α-Al2O3 in R-3c, Hf on Al's site, neutral, 1 unpaired electron
functional: DFT (PBEsol)
hafnium–oxygen distance for the 3 closest oxygen neighbors: 2.01 Å
hafnium–oxygen separation for the 4th to 6th closest neighbouring oxygen atoms: 2.17 Å

monoclinic HfO2
functional: DFT (PBEsol)
Hf–O distance (5th nearest O atom): 2.15 Å
k_stretch(Hf–O) for the 5th nearest O: 3.5 eV/Å²
Hf–O distance (6th nearest O atom): 2.22 Å
k_stretch(Hf–O) for the 6th nearest O: 0.3 eV/Å²
Hf–O distance (7th nearest O atom): 2.22 Å
k_stretch(Hf–O) for the 7th nearest O: 1.7 eV/Å²